Calculated properties

crystal & case & theory & remark & d(O–Si) [Å] & r(O_surf–Mo_ads) [Å] \\
\hline
α-cristobalite SiO$_{2}$(101) surface with 4.9 single silanol groups per nm² & surface O atom (bonded to Si, and to Mo of the adsorbate; 0.3 Å below the adsorbate-free surface's top heavy atom) beside the adsorbed product of the step O-MoCl4* + MeOH → O-MoCl3(OMe)* + HCl (earlier: MoCl5 binds at O-H and loses Cl as HCl), adsorbed at an areal density of 0.61/nm² & r2SCAN+rVV10 & the product may have lower forms & 1.65 & 1.87 \\